Computed values

Crystal  System  Theory  Remark  Result
an O vacancy near the interface of SiO2 on GaN(1-100)  2.2 Å into the amorphous SiO2 from interface 2, at a site bonded to 2 Si  TASK  one site in one model; a metastable level in HSE06; the same calculation in HSE06 missed its lab check  thermodynamic charge transition level ε(+2/+1) referenced to the GaN valence band maximum 0.64 eV; thermodynamic charge transition level ε(+1/0) referenced to the GaN valence band maximum 0.62 eV
Ga vacancy near the interface of Al2O3 on GaN(0001)  4.2 Å inside GaN from its N-polar (0001̄) interface with Al₂O₃ (interface 2), bonded to 4 N  TASK  one site in one model; the same calculation in HSE06 missed its lab check  thermodynamic charge transition level ε(0/-1) referenced to the GaN valence band maximum 0.93 eV; thermodynamic charge transition level ε(-1/-2) referenced to the GaN valence band maximum 1.29 eV; thermodynamic charge transition level ε(-2/-3) referenced to the GaN valence band maximum 1.71 eV